crystal, symmetry, functional, result
AlCuV₂, P4/mmm, r2SCAN, states at the Fermi level per eV per atom of its element (V 3d) 0.65; states at the Fermi level per eV per atom of its element (Cu 3d) 0.096; states at the Fermi level per eV per atom of its element (Al 3p) 0.17
Mn₂CsP₂, I4/mmm, r2SCAN, states at the Fermi level per eV per atom of its element (Mn 3d) 0.86; states at the Fermi level per eV per atom of its element (P 3p) 0.91
ZrAgAu2, Pmmn, r2SCAN, states at the Fermi level per eV per atom of its element (Zr 4d) 1.25; states at the Fermi level per eV per atom of its element (Ag 4d) 0.048; states at the Fermi level per eV per atom of its element (Au 5d) 0.10
In₄Ca₉N, I4/m, r2SCAN, states at the Fermi level per eV per atom of its element (Ca 3d) 0.54; states at the Fermi level per eV per atom of its element (In 5s) 0.034; states at the Fermi level per eV per atom of its element (In 5p) 1.23; states at the Fermi level per eV per atom of its element (N 2p) 0.081